the elementary step CH$_3$CH$_2$OH* + O* → CH$_3$CH$_2$O* + OH* on Mo(110) was studied in rev-vdW-DF2, where its O-H separation at the saddle point for the dissociating bond equals 1.23 Å, its H-O bond length in the transition state (forming bond) equals 1.19 Å, its imaginary frequency of the transition state (magnitude, rigid slab) equals 839 cm-1, its Bader charge on the adsorbate in the transition state (net) equals -1.19 e and its E$_{ZPE}$(TS) − E$_{ZPE}$(IS) equals -0.12 eV.